Formula & Case & Theory & Shortest adsorbate–surface Ta–Al distance [Å] \\
\hline
TaCl$_{5}$/Al(111), clean surface & adsorbed without dissociation, 0.91/nm² & rev-vdW-DF2 & 2.76 \\